ωB97M-V//r²SCAN+rVV10 gives the reaction C-H* + RuO4 → C-(RuO4·H)* on methylated a-SiO2 (SiOCH model) with 2.8 Si-CH3 and 1.4 OH per nm² (1.45 nm² cell) (remark: r2SCAN+rVV10 missed its lab check on barriers; a lower, reacted state exists; its electronic state is in doubt; one patch of a glass that a learned potential made; the slab may have a lower form) an activation barrier (from the adsorbed state) of 1.37 eV.
RPBE//r²SCAN+rVV10 gives the etch step (*Si)2(*SiH)SiF + HF(g) + H2O(g) → (*Si)2SiF2 + *SiH2 + H2O(g) (HF breaking the Si-Si dimer bond, with H2O as the proton's relay) on Si(100) 2×1 with both atoms of every dimer bearing one H (1.18 nm² cell) (remark: r2SCAN+rVV10 missed its lab check on barriers) an activation barrier (from the adsorbed state) of 1.45 eV, a transition-state energy (relative to the separated reactants) of 1.14 eV and a reverse barrier (from the adsorbed products) of 2.04 eV.
rev-vdW-DF2//r²SCAN+rVV10 predicts that the reaction PH3(g) + Cl* → PH2* + HCl(g) (exchange with a surface group; the two bonds swap partners) at a surface Ge atom next to Si on Cl-passivated Si(001)-(2×1) (2.36 nm² cell) (remark: not checked against measurements) has an activation barrier (from the adsorbed state) of 0.67 eV, a transition-state energy (relative to the separated reactants) of 0.54 eV and a reverse barrier (from an intermediate) of 0.28 eV.
r²SCAN+rVV10 gives the reaction N-H* + Ru(EtCp)2 → N-Ru(EtCp)* + EtCpH (Ru(EtCp)2 = bis(ethylcyclopentadienyl)ruthenium) at a full inhibitor layer of 2,2,6,6-tetramethyl-3,5-heptanedione (enol) (bound by Hthd + NH2* → C11H19O2* + NH3; 1.7 per nm²), less one molecule per cell, on a-Si3N4 with 4.3 NH2/nm² and 4.3 NH/nm² (1.16 nm² cell) (remark: not checked against measurements; crowded by its periodic images; its edge-sharing tetrahedra may be unusually reactive; one patch of a glass that a learned potential made; the reference layer relaxed to a lower form; the slab has a lower form) an activation barrier (from the adsorbed state) of 2.59 eV.